| crystal | space group | case | functional | remark | vacuum work function [eV] |
|---|---|---|---|---|---|
| (10-10) La3RhAg2In3 surface | P-62m | 13.0 Å film | HSE | - | 2.7 |
| SbTeBr | P3m1 | ultrathin sheet, 5 layers | N12 | doubtful | 6.1 |
| (1 1 0) MoGeSi surface | P4/mmm | 9.2 Å film | TM | - | 4.2 |
| MnFe2B | I-4 | (100) surface, 8.3 Å film | GGA-PBEsol | doubtful | 4.7 |
| (1 1 0) Ti2WAl surface | Fm-3m | 11.1 Å film | HSE12 | - | 4.7 |
| (0 0 1) Pd3AuSn surface | C2/c | 4.6 Å film | OFR2 | - | 4.9 |
| (1 0 0) SrPd2InSi surface | P4/nmm | 8.7 Å film | r2SCAN+SOC | - | 3.6 |
| YZn2Ga | - | (10-10) film, about 7 Å thick (on the ordered crystal's own axes), with La for the outermost Y | GGA-PBEsol | - | 2.8 |